| Crystal | Symmetry | Case | Method | Remark | Net spin on the atom (in its Voronoi cell) [electrons] |
|---|---|---|---|---|---|
| monoclinic HfO2 | P21/c | Sn on Hf's site next to interstitial H, charge 0, spin 1/2, about C1 symmetry, nucleus: Hf with 7 O at 2.06 to 2.23 Å, 3.95 Å from the atom with the most spin | PBEsol on HSE06 geometries | this charge is never the stable one | 0.009 |
| diamond cubic Si | Fd-3m | Zn on Si's site next to a vacancy of Si, charge -1, spin 1/2, about Cs symmetry, nucleus: Si with 3 Si at 2.36 to 2.40 Å and 1 Zn at 2.72 Å, 4.13 Å from the atom with the most spin, mean of 2 alike | r²SCAN on HSE06 geometries | - | 0.045 |
| 4H-SiC | - | V_Si-O_C pair, 4H polytype, charge 0, spin 1, on the hexagonal site of C and the quasi-cubic site of Si, about Cs symmetry, nucleus: Si with 4 C at 1.82 to 1.90 Å, 1.82 Å from the atom with the most spin, mean of 2 alike, the higher in isotropic coupling's size of 2 such | DD-PBE0 on HSE06 geometries | - | 0.003 |
| alpha-quartz SiO2 | - | Mg_Si-B_Si pair, charge -2, spin 1/2, about C1 symmetry, nucleus: Si with 4 O at 1.59 to 1.63 Å, 3.09 Å from the atom with the most spin | PBEsol on HSE06 geometries | - | 0.000 |
| beta-Si3N4 | P63/m | C on Si's site next to a vacancy of N, charge 0, spin 1/2, on the N site with 3 Si at a mean 1.73 Å, about Cs symmetry, nucleus: Si with 4 N at 1.72 to 1.78 Å, 2.83 Å from the atom with the most spin, mean of 2 alike | r²SCAN on HSE06 geometries | - | 0.012 |